First-principles data

amorphous SiO2, one CO2 molecule, at one cell's lowest site, centred 3.04 Å from the nearest atom of the undisturbed glass, closest contact O to O 3.04 Å | r2SCAN+rVV10 (remark: not checked against measurements; a learned potential made the glass) | solution energy (from the free gas, negative if bound): -0.58 eV | zero-point correction to the solution energy: 0.02 eV
hydrogenated amorphous silicon carbonitride (SiCN:H) with 39% H (modelled as Si36N22C28H54), one Kr atom, at one cell's lowest site, centred 2.82 Å from the nearest atom of the undisturbed glass, closest contact Kr to H 2.85 Å | PBE0-D3(BJ) on r2SCAN+rVV10 geometries (remark: not checked against measurements; the glass is a bond-switching model) | solution energy (from the free gas, negative if bound): -0.32 eV